First-principles data

Compound & Space group & System & Theory & Remark & Result \\
\hline
wurtz-stannite Ag₂CdSiS₄ & - & Pt_Cd defect, 1-in-4 replacement & PBEsol & - & calculated gap between the highest occupied and lowest unoccupied levels 0.214 eV \\
TlMo₂O₂Cl₇ & P1̄, #2 & Sb_Mo defect (5-fold site), 1-in-8 replacement & DD-RSH-CAM & - & calculated gap between the highest occupied and lowest unoccupied levels 3.824 eV; net spin magnetic moment per cell 7 μ_B \\
ordered In₀.₂₅Ga₀.₇₅As₀.₅Sb₀.₅ & Cmm2, #35 & - & PBEsol & - & calculated gap between the highest occupied and lowest unoccupied levels 0.000 eV \\
Ag₃PSe₄ & Pmn2₁, #31 & Mo_Ag defect (site 2 of 2), 1-in-12 replacement & PBEsol & - & calculated gap between the highest occupied and lowest unoccupied levels 0.000 eV \\
Ge5C & P-3m1 & neutral Ge interstitial, 36-atom cell & HSE06 & - & calculated gap between the highest occupied and lowest unoccupied levels 0.000 eV \\
Ga4Al2N3P3 & P2 & neutral P vacancy (next to 2 Al and 2 Ga), 24-atom cell & HSE06 & - & calculated gap between the highest occupied and lowest unoccupied levels 0.000 eV \\
IrSnSe & P2₁/c, #14 & P_Sn defect, 1-in-12 replacement & SG4 & - & calculated gap between the highest occupied and lowest unoccupied levels 0.000 eV \\
Mg₄B₁₅Ge & P1, #1 & dopants far apart & HSE06 & - & calculated gap between the highest occupied and lowest unoccupied levels 0.000 eV \\
Ga2Al2AsSb3 & Pm & Ge substituting for Ga (site 4 of 4), 1 in 8 & PBEsol & - & calculated gap between the highest occupied and lowest unoccupied levels 0.000 eV \\
BiInMn₂O₆ & R3, #146 & Fe_Mn defect (site 1 of 2), 1-in-8 replacement & r²SCAN+rVV10 & - & calculated gap between the highest occupied and lowest unoccupied levels 0.000 eV \\
SeO₂ & Pmc2₁, #26 & Au_Se defect (site 2 of 2), 1-in-8 replacement & rVV10 & - & calculated gap between the highest occupied and lowest unoccupied levels 0.509 eV \\
Sb₄Te₃ & R3̄m, #166 & S_Te defect (3-fold site), 8.33% S doping & HSE06 & - & calculated gap between the highest occupied and lowest unoccupied levels 0.000 eV \\
ordered Hg₀.₅Zn₀.₅Se₀.₅Te₀.₅ & P4̄m2, #115 & - & vdW-DF2 & - & calculated gap between the highest occupied and lowest unoccupied levels 0.000 eV \\
In4Ga2As3Sb3 & P3m1 & neutral Sb interstitial, 36-atom cell & PBEsol & - & calculated gap between the highest occupied and lowest unoccupied levels 0.000 eV \\
MgZn3O4 & Pmc21 & N substituting for O (site 1 of 4), 6.25% N & DD-RSH-CAM & - & calculated gap between the highest occupied and lowest unoccupied levels 3.711 eV; net spin magnetic moment per cell 1 μ_B; largest atomic spin magnetic moment 0.704 μ_B \\
Ga3Al5P8 & R3m & neutral Ga vacancy (site 3 of 3), 48-atom cell & HLE16 & - & calculated gap between the highest occupied and lowest unoccupied levels 0.355 eV \\
ZrTi3Se8 & - & Al substituting for Ti in a sheet, 1 in 9 & GFN1-xTB (tight binding) & - & calculated gap between the highest occupied and lowest unoccupied levels 0.000 eV \\
ordered Ge₀.₂₅Si₀.₇₅ & Pm, #6 & - & LDA & - & calculated gap between the highest occupied and lowest unoccupied levels 0.121 eV; calculated widest band gap in the vicinity of the Fermi level 0.211 eV \\
ordered InP₀.₄As₀.₂Sb₀.₄ & Cm, #8 & - & PBEsol & - & calculated gap between the highest occupied and lowest unoccupied levels 0.000 eV \\
LaPd₃S₄ & Pm3̄n, #223 & Vac_La (q = 0) defect, 32-atom supercell & optB88-vdW & - & calculated gap between the highest occupied and lowest unoccupied levels 0.000 eV \\
AgSbO₃ & C2/m, #12 & Bi_Sb defect, 1-in-6 replacement & optB88-vdW & - & calculated gap between the highest occupied and lowest unoccupied levels 0.081 eV \\
kesterite-type Cu₂ZnGeTe₄ & - & P_Cu defect (site 2 of 2), 1-in-8 replacement & HSE06 & - & calculated gap between the highest occupied and lowest unoccupied levels 0.000 eV \\
TiS₂ & I4₁/amd, #141 & Sn_Ti defect, 1-in-8 replacement & vdW-DF3-opt1 & - & calculated gap between the highest occupied and lowest unoccupied levels 0.000 eV \\
Ga3PAsSb & P3m1 & neutral P-on-Ga antisite (next to 3 As and 1 P), 36-atom cell & PBEsol & - & calculated gap between the highest occupied and lowest unoccupied levels 0.000 eV \\
Ag2ZnSnSTe3 & Cm & Bi substituting for Te (site 2 of 2), 1 in 12 & rev-vdW-DF2 & - & calculated gap between the highest occupied and lowest unoccupied levels 0.000 eV \\
In2PAs & Pmm2 & neutral In vacancy (site 2 of 5), 32-atom cell & r²SCAN0 & doubtful: the moment doesn't fit the electron count, so bands are partly filled on this k-mesh & calculated gap between the highest occupied and lowest unoccupied levels 0.000 eV; net spin magnetic moment per cell 1.5 μ_B; largest atomic spin magnetic moment 0.268 μ_B \\
delafossite CuGaO₂ & - & Hg_Ga defect, 14.3% Hg doping & DSH & doubtful & calculated gap between the highest occupied and lowest unoccupied levels 0.000 eV \\
InAl5As6 & R3 & neutral As vacancy (site 1 of 4), 24-atom cell & HSE06 & - & calculated gap between the highest occupied and lowest unoccupied levels 0.000 eV; largest atomic spin magnetic moment 0.081 μ_B \\
PbSnSe₂ & P2/m, #10 & P_Se defect (site 4 of 4), 1-in-16 replacement & HSE06 & - & calculated gap between the highest occupied and lowest unoccupied levels 0.000 eV \\
Ga5Al3As2Sb6 & Pm & neutral Sb vacancy (site 4 of 6), 32-atom cell & PBEsol & - & calculated gap between the highest occupied and lowest unoccupied levels 0.000 eV \\
Sc2Rh5AlB2 & P4/mbm & P substituting for B, 1 in 8 & r2SCAN & - & calculated gap between the highest occupied and lowest unoccupied levels 0.000 eV \\
HfGaF5 & C2/c & Ta substituting for Hf, 1 in 4 & DD-RSH-CAM & - & calculated gap between the highest occupied and lowest unoccupied levels 5.994 eV; net spin magnetic moment per cell 1 μ_B \\